Computed values

[rev-vdW-DF2] Pt(CO)2 adsorbed on the Pt(111) surface: d_min(Pt_ads-Pt_surf) = 2.66 Å, minimum adsorbate–surface C–Pt distance = 1.99 Å, longest platinum-carbon bond length in the adsorbate = 2.01 Å, longest carbon-oxygen bond length in the adsorbate = 1.17 Å